Simulation summary

According to HSE06, MgBe2N2 (P-3m1) has a theoretical least direct gap of 6.56 eV.
Experimentally, HgBr2 (Cmc21) has a band gap of 3.5 eV (end member of Hg(Br,I)2 series). According to DD-r2SCANH with spin-orbit coupling, HgBr2 (Pnma) has a theoretical band gap of 4.07 eV.
According to r2SCAN, TlHgF3 (R3m) has a formation energy of -1.72 eV/atom.
At the HSE06 level, BaAl2O(BO3)2 (R32) shows a volume of 14.9 Å³/atom.
According to r2SCAN, CaCu3Ni4O12 (Im-3) has a largest atomic moment of 0.75 μB, a magnetisation of 0.19 T, a size of the spin polarisation at Fermi level of 100 % and a lead of parallel spins over the best other order of 106.1 meV per magnetic atom.
According to PBE, Er4Rh7Sn6 (Im-3m) has a density of 10.44 g/cm³, an energy above competing phases of -35 meV/atom and a states at Fermi level of 0.50 per eV per atom.
According to r2SCAN+U, Cs2VMoF6 (P-3m1) has a theoretical least direct gap of 1.54 eV.
According to r2SCAN, ZrMn2Pt3Sb3 (C222) has a magnetic moment of 1.00 μB/atom.
According to r2SCANh, RbLiMoO4 (Cc) has a magnetic moment of 0.00 μB/atom.
At the r2SCAN+U level, MoOF (Pmn21) shows a volume of 13.0 Å³/atom.
At the HSEsol level, Sr3AsCl3 (Pm-3m) shows a formation energy of -2.23 eV/atom.
At the r2SCAN+rVV10 level, TaOCl3 (P42/mnm) shows a magnetic moment of 0.00 μB/atom.
At the r2SCAN+rVV10 level, LiAgAl2S4 (P21) shows a volume of 20.3 Å³/atom.
At the PBE level, Sr3Mn2O7 (I4/mmm) shows a bulk modulus of 137 GPa.
According to r2SCAN, Ge2SiO6 (C2) has a formation energy of -2.17 eV/atom.
At the r2SCAN+rVV10 level, SrV2O6 (C2/m) shows a density of 3.84 g/cm³, an energy above competing phases of 26 meV/atom and a cohesive energy of 6.05 eV/atom.
At the r2SCAN level, Gd2ZnTe4 (Fd-3m) (remark: the magnetic order is undecided) shows a largest atomic moment of 7.03 μB, a magnetisation of 0.00 T, a size of the spin polarisation at Fermi level of 0.0 % and a lead of parallel spins over the best other order of -1 meV per magnetic atom.
In experiments on ZnTe (cubic, F-43m), the band gap is 2.28 eV (300 K, direct). At the HSE06 with spin-orbit coupling level, ZnTe (P6422) shows a theoretical band gap of 1.27 eV.
At the PBE level, PdNb2S5 (C2/m) shows a density of 4.82 g/cm³, an energy above competing phases of 5 meV/atom, a cohesive energy of 5.03 eV/atom and a states at Fermi level of 0.30 per eV per atom.
According to r2SCAN, CrB-type SrGe (Cmcm) has a shear modulus of 31 GPa and a Young's modulus of 74 GPa.
At the r2SCAN+rVV10 level, CuAlI4 (I-4) shows a formation energy of -0.58 eV/atom.
At the DFT (HSE06) level, CdMn2O3 (P-3m1) shows a band gap of the HSE06 run from which G0W0 starts of 1.50 eV.
At the r2SCAN level, Y4NiPbSb3 (Immm) shows a magnetic moment of 0.00 μB/atom.
According to r2SCAN+rVV10, Cs2AgCuF8 (Immm) has a formation energy of -2.07 eV/atom.
According to PBE, BaCo2Ru2B4 (P-4) has a magnetic moment of 0.00 μB/atom.
At the r2SCAN level, CrReO6 (P1) shows a formation energy of -1.67 eV/atom.
Experiment gives Ba2Pb (Pnma) a formation enthalpy of -201 kJ/mol. At the r2SCAN+rVV10 level, Ba2Pb (Pnma) shows a formation energy of -0.75 eV/atom.
According to r2SCAN+rVV10, Hg3Au2S4 (I222) (treated as non-magnetic) has a density of 8.46 g/cm³ and a cohesive energy of 2.61 eV/atom.
At the r2SCAN+U level, LiFeP2O7 (C2) shows a density of 3.38 g/cm³ and an energy above competing phases of -29 meV/atom.
At the r2SCAN+rVV10 level, CuMnSeI (P3m1) shows a Debye mean of the sound speeds of 1.53 km/s, a highest sound speed in any direction of 3.40 km/s, a lowest sound speed in any direction of 1.04 km/s, an acoustic impedance of a polycrystal of 14.6 MRayl and a least lattice thermal conductivity at 300 K by Cahill's model of 0.35 W/(m K).
At the PBE level, SrZrMoO6 (P21212) shows a density of 4.81 g/cm³, an energy above competing phases of 68 meV/atom and a cohesive energy of 6.44 eV/atom.
According to r2SCAN, Ca2MgFeSn2 (P4/nmm) has a density of 4.31 g/cm³, an energy above competing phases of 118 meV/atom, a cohesive energy of 3.30 eV/atom and a states at Fermi level of 0.08 per eV per atom.